Calculations on F at the Σ5 (210)[001] symmetric tilt grain boundary in fcc Rh (interstitial, 3.1 solute atoms per nm²) with PBEsol + Landauer transport (remark: the same calculation in r2SCAN missed its lab check on pure metals' clean boundaries; the solute changed the boundary's structure) yield a solute-induced increase in specific grain boundary resistance of 0.165 fΩ m², an ASR (area-specific resistance) of 0.482 fΩ m², a mean electron reflectivity of 53.1 % and an area-normalized Landauer conductance of 1.100 ×10¹⁵ S/m².
Calculations on Ti substituting for Ni at the Σ3 (112)[1-10] symmetric tilt grain boundary in CsCl-type NiAl (2.49 solute atoms per nm²) with LAK + Landauer transport (remark: the same calculation in r2SCAN missed its lab check on pure metals' clean boundaries; may not be converged) yield a solute-induced increase in specific grain boundary resistance of 0.41 fΩ m², an ASR (area-specific resistance) of 0.716 fΩ m², a mean electron reflectivity of 42.8 % and an area-normalized Landauer conductance of 0.5977 ×10¹⁵ S/m².
Calculations on N at the symmetric Σ11 (113)[1$\bar{1}$0] tilt GB in face-centered cubic Ir (interstitial occupancy, solute areal density of 2.72×10¹⁴ cm⁻²) with PBEsol + spin-orbit coupling + Landauer transport (remark: the same calculation in r2SCAN missed its lab check on pure metals' clean boundaries; may not be converged) yield a solute-induced increase in specific grain boundary resistance of 0.068 fΩ m², an ASR (area-specific resistance) of 0.396 fΩ m², a mean electron reflectivity of 43.4 % and an area-normalized Landauer conductance of 1.096 ×10¹⁵ S/m².
With r²SCAN + Landauer transport, we obtain for S at the Σ9 (111)/(-1-15)[1-10] asymmetric tilt grain boundary in fcc Cu (substitutional at Cu site, 3.01 solute atoms/nm²) (remark: this method missed its lab check on pure metals' clean boundaries; a lower structure may exist; may not be converged) a solute-induced increase in specific grain boundary resistance of 0.229 fΩ m², an ASR (area-specific resistance) of 0.372 fΩ m², an average reflection probability R for electrons incident from the (111) grain of 29.0 %, an average reflection probability R for electrons incident from the ($\bar{1}$$\bar{1}$5) grain of 29.9 % and an area-normalized Landauer conductance of 0.7919 ×10¹⁵ S/m².
With PBEsol + Landauer transport, we obtain for S at the Σ5 (210)[001] symmetric tilt grain boundary in bcc Mo (substitutional at Mo site, 1.13 solute atoms/nm²) (remark: the same calculation in r2SCAN missed its lab check on pure metals' clean boundaries; may not be converged) a solute-induced increase in specific grain boundary resistance of 0.002 fΩ m², an ASR (area-specific resistance) of 0.909 fΩ m², a mean electron reflectivity of 53.3 % and an area-normalized Landauer conductance of 0.5855 ×10¹⁵ S/m².
With LDA + Landauer transport, we obtain for Co at the (10-12)[1-210] symmetric tilt grain boundary in hcp Ru (substituting for Ru, 1.46 solute atoms per nm²) (remark: the same calculation in r2SCAN missed its lab check on pure metals' clean boundaries; what a magnetic solute adds depends strongly on the functional; the functionals differ on the solute's moment; may not be converged; its magnetic state is unsure) a solute-induced increase in specific grain boundary resistance of -0.016 fΩ m², an ASR (area-specific resistance) of 0.523 fΩ m², a mean electron reflectivity of 47.7 % and an area-normalized Landauer conductance of 0.9110 ×10¹⁵ S/m².